Compound	Symmetry	System	Functional	Result
Hg2Se3TeZn2	Pm, monoclinic	under uniaxial strain of +1.2% in the [100] direction	r²SCAN	volume 27.5 Å3/atom
NbSnTe4	-	free-standing 2D crystal	GGA-PBE	electronic density of states near the Fermi level (within about 0.2 eV) 0.346 states/eV per atom
InGaAl3N5	R3m	-2% biaxial strain in the (0001) plane	GGA-PBE	calculated band gap 1.08 eV
HfO6Si2	C2, monoclinic	-	GGA-PBEsol	me* 0.54 m₀
O6PbSc2Zr	I-42m, tetragonal	-	SevenNet-l3i5 (machine-learned potential)	volume 12.9 Å3/atom
AsGaIn3P3	Imm2, orthorhombic	50% unlike-species pairs, Imm2 ordering	MACE-MPA-0+D3(BJ) (machine-learned potential)	total-energy difference E − E(ordered Pm) -9.536 meV/atom
Nb2SSe2Te	P3m1, trigonal	-	PBE+D3(BJ)	density 6.469 g/cc; average nearest-neighbor distance 2.581 Å; lattice constant a 3.429 Å; cell parameter along the c axis 12.69 Å; average Nb-site bond length (6 nearest neighbors) 2.611 Å
L12 AuPd3	Pm-3m, cubic	biaxially strained by +2% in the (110) plane	GGA-PBEsol	lowest zone-centre optic mode frequency (negative when imaginary) 117.3 cm^-1